Simulation summary

At the r2SCAN + transition-state theory level, interstitial H in amorphous In-Ge oxide (In:Ge = 5:1) (155-atom sample no. 6) (remark: a learned potential made the glass; not checked against measurements) shows a H/D isotope effect on diffusivity (DH/DD) at 100 °C of 2.7, a H/D isotope effect on diffusivity (DH/DD) at 200 °C of 2.1, a H/D isotope effect on diffusivity (DH/DD) at 300 °C of 1.8 and a H/D isotope effect on diffusivity (DH/DD) at 400 °C of 1.7.